{"formula": "orthorhombic GaO₄ScZn", "sg": "Imma", "xc": "r2SCAN meta-GGA", "shear modulus [GPa]": 78.0, "E-modulus [GPa]": 204, "transverse contraction ratio": 0.31, "ρ_calc [g/cc]": 5.22, "K [GPa]": 176, "universal anisotropy index A^U": 0.48}
{"formula": "tetragonal AgAu₂MgSr", "sg": "I4̄m2", "xc": "r2SCAN meta-GGA", "shear modulus [GPa]": 18.5, "E-modulus [GPa]": 50.6, "transverse contraction ratio": 0.37, "ρ_calc [g/cc]": 8.88, "K [GPa]": 63.5, "universal anisotropy index A^U": 0.85}
{"formula": "monoclinic Cu₃KSe₂", "sg": "C2/m", "xc": "r2SCAN meta-GGA", "shear modulus [GPa]": 16.3, "E-modulus [GPa]": 43.4, "transverse contraction ratio": 0.33, "ρ_calc [g/cc]": 5.46, "K [GPa]": 42.7, "universal anisotropy index A^U": 3.1}
{"formula": "tetragonal CaRh₂Y", "sg": "P4/mmm", "xc": "r2SCAN meta-GGA", "shear modulus [GPa]": 36.6, "E-modulus [GPa]": 96.6, "transverse contraction ratio": 0.32, "ρ_calc [g/cc]": 7.00, "K [GPa]": 89.1, "universal anisotropy index A^U": 0.03}